DFT results

DFT-HSE06 gives Cl occupying the oxygen site in a-Ga2O3 (site: O, original bonds: O–Ga 1.81 Å, O–Ga 1.87 Å, O–Ga 1.92 Å) (remark: a learned potential made the glass; not checked against measurements; one site in one model) a reaction energy ΔE for V_O (charge 0) + ½Cl2 → filled site (charge +1) with E_F at the conduction band minimum (negative if favourable) of 0.69 eV and a reaction energy ΔE for V_O (charge +2) + ½Cl2 → filled site (charge +1) with E_F at the conduction band minimum (negative if favourable) of -0.46 eV.

HSE06 ΔSCF predicts that a Ga atom (bonded to 5 O at 1.88 to 2.06 Å; 4.1 Å into the amorphous In3GaZn2O8 from the interface) in a stack of amorphous Al2O3 on an amorphous In3GaZn2O8 substrate (remark: atoms' shifts narrowly missed their lab check; one small model of the interface) has a core-level shift (CLS) of Ga 2p from its mean binding energy at interior sites of the amorphous In3GaZn2O8 of -0.10 eV.

r2SCAN+rVV10//rev-vdW-DF2 gives cleavage of hydrogen from surface-bound SiH2Br, with SiHBr and H both staying adsorbed, on C54-TiSi2(111) terminated by silicon (remark: not checked against measurements) a reaction energy at infinite separation of the adsorbed species of -0.30 eV.

harmonic transition-state theory on r2SCAN+rVV10//rev-vdW-DF2 predicts that the reaction SiCl2CH3* → SiClCH3* + Cl* on Ni(111) (remark: the same calculation in rev-vdW-DF2 missed its lab check on barriers) has a log10 of the forward rate coefficient in s⁻¹ at 200 °C of 11.4, a log10 of the forward rate coefficient in s⁻¹ at 300 °C of 11.6, a log10 of the forward rate coefficient in s⁻¹ at 400 °C of 11.8 and a log10 of the site-normalized backward rate constant in s⁻¹ at unit coverages, 300 °C of 6.1.

r2SCAN+rVV10 gives a surface Ir atom (bonded to 9 Ir, and to O of the adsorbate; level with the adsorbate-free surface's top heavy atom) beside intact adsorbed MoOCl4 on bare Ir(111) (coverage 0.98 per nm²) (remark: partly dissociated, with a bond stretched by over 18%; at best metastable, as a reacted form is lower) a shortest Ir-Ir bond distance of 2.66 Å, a longest Ir-Ir bond distance of 2.83 Å and a bond length between surface Ir and adsorbate O of 2.05 Å.

r2SCAN+rVV10 gives one H2 molecule in amorphous SiBCN with 8% H (modelled as Si28B24N54C8H10) (at one cell's lowest site, centred 3.01 Å from the nearest atom of the undisturbed glass, closest contact H to N 2.64 Å, at rest) (remark: the glass is a bond-switching model; for the intact gas, which may also react with the glass) a QTAIM charge of the molecule of -0.01 e, a molecular bond length of 0.751 Å, a max. glass-atom displacement of 0.03 Å and a ΔE_strain of the amorphous host of 0.00 eV.

rev-vdW-DF2 on r2SCAN+rVV10 geometries gives atomic chlorine (one atom) on free-standing single-layer graphene with one V_C defect (remark: r2SCAN+rVV10 missed the one such barrier measured; partly strain, at r2SCAN+rVV10's lattice constant) a transition-state energy for permeation relative to the free atom of 0.96 eV and an energy relative to ½ Cl2 (at the transition state for passing through) of 2.37 eV.

r2SCAN on HSE06 geometries predicts that the V_Ga-H_i complex in ZB GaAs (charge -1, spin 1/2, about Cs symmetry, nucleus: As with 4 Ga at 2.45 to 2.49 Å, 4.16 Å from the atom with the most spin, mean of 2 alike) (remark: probably depends on the cell's size) has a ⁷⁵As NQCC of 13.6 MHz and a N↑ − N↓ in the atom's Voronoi cell of 0.040 electrons.

rev-vdW-DF2 gives solid Hf(C5Me5)(C7H15N2)(Me)2 (C7H15N2 has SMILES CCN=C[N-]C(C)(C)C) (disordered molecular solid treated as ordered, P21/c symmetry, primitive cell of 4 formula units, packing assumed from the corresponding zirconium compound) (remark: this method missed its lab check on differences between like compounds; this functional's sublimation energies depend on the pseudopotentials) a static energy of sublimation ΔE_sub, phonons and molecular vibrations excluded of 132.1 kJ/mol, an estimated sublimation enthalpy ΔH_sub at 298 K (static ΔE_sub − 2RT) of 127.2 kJ/mol, a crystal dissociation energy into unrelaxed monomers of 138.2 kJ/mol and an energy change on relaxing an isolated molecule from its crystal geometry of -6.1 kJ/mol.

DFT-r2SCAN predicts that a Ga atom (bonded to 4 O; 3.97 Å from the defect) at interstitial H (charge +1; as a hydroxyl; nearest metals Zn at 2.2 Å, Zn at 2.4 Å, Zn at 2.7 Å, In at 2.7 Å and In at 2.9 Å) in amorphous InGaZnO4 (remark: such values missed their lab check; a learned potential made the glass) has a ⁷¹Ga quadrupolar coupling constant C_Q of 7.5 MHz and an electric field gradient asymmetry parameter of 0.74.

harmonic transition-state theory on rev-vdW-DF2 gives the reaction CHCHCHCHCH* → CHCHCHCCH* + H* on Co/Si-terminated CoSi(100) (remark: this method missed its lab check on barriers) a log10 of the forward rate coefficient in s⁻¹ at 200 °C of 5.4, a log10 of the forward rate coefficient in s⁻¹ at 300 °C of 6.8, a log10 of the forward rate coefficient in s⁻¹ at 400 °C of 7.7 and a log10 of the site-normalized backward rate constant in s⁻¹ at unit coverages, 300 °C of 10.4.

r2SCAN on HSE06 geometries predicts that N_i in wurtzite GaN (charge +2, spin 1/2, about C1 symmetry, nucleus: Ga with 4 N at 1.92 to 1.95 Å, 5.38 Å from the atom with the most spin) (remark: the isotropic part lacks core polarization; in a test radical the isotropic part was over 25% off the all-electron value) has a ⁶⁹Ga isotropic hyperfine coupling of 10.9 MHz and a ⁶⁹Ga anisotropic hyperfine parameter b (A∥ = a + 2b) of 1.44 MHz.

DD-RSH-CAM predicts that Si_F in calcium fluoride CaF2 in Fm-3m, cubic (remark: the host's gap may be too wide) has a (-1/-2) charge transition level above the VBM of 10.58 eV, a (-1/-2) charge transition level below the CBM of 2.76 eV, a (-2/-3) charge transition level above the VBM of 11.00 eV and a (-2/-3) charge transition level below the CBM of 2.34 eV.

LAK on r2SCAN geometries gives S-doped InP (F-43m, 7.3×10²⁰ cm⁻³, 3.7% of P sites substituted) (regular array of uncharged dopant atoms, r2SCAN+rVV10-optimized cell of the undoped host, spin-orbit effects omitted) (remark: not checked against measurements) a height of the Fermi level above the conduction band bottom for rigid-band doping of the pure crystal to the same free-electron density of 0.840 eV and a Fermi-level DOS of the undoped crystal in the rigid-band approximation (RBA) at the same electron density n of 5.9e+21 per eV per cm³.

CCSD(T)//ωB97X-D3(BJ) predicts that gaseous VO2(OH) (name: hydroxodioxovanadium) (remark: not checked against measurements; a large triples correction) has an anion VDE of 2.43 eV.

PBEsol (partly with r2SCAN force constants) + T-matrix and Boltzmann transport predicts that P_i in BN in F-43m, cubic (1×10²⁰ cm⁻³ of defects in the +3 charge state, neglecting phonon-carrier scattering) (remark: the same calculation in r2SCAN missed its lab check on dopants that give free carriers; the defect's scattering is probably a little low; from a small supercell, whose images affect the defect strongly) has a mode-averaged phonon-defect scattering rate at 3 THz with only the interatomic force constants (IFCs) perturbed of 0.75 ns⁻¹, a mode-averaged phonon-defect scattering rate at 4 THz with only the interatomic force constants (IFCs) perturbed of 2.6 ns⁻¹, a mode-averaged phonon-defect scattering rate at 6 THz with only the interatomic force constants (IFCs) perturbed of 19 ns⁻¹, a mode-averaged phonon-defect scattering rate at 8 THz with only the interatomic force constants (IFCs) perturbed of 97 ns⁻¹, a mode-averaged phonon-defect scattering rate at 12 THz with only the interatomic force constants (IFCs) perturbed of 240 ns⁻¹ and a mode-averaged phonon-defect scattering rate at 16 THz with only the interatomic force constants (IFCs) perturbed of 160 ns⁻¹.